DFT-HSE06 run on KAgSrNb₆Cl₁₈ in R3 finished: cell volume per atom = 24.6 A^3/atom
DFT-r2SCAN run on Hf₄C₃Sb in P6₃/mmc finished: cell volume per atom = 14.8 A^3/atom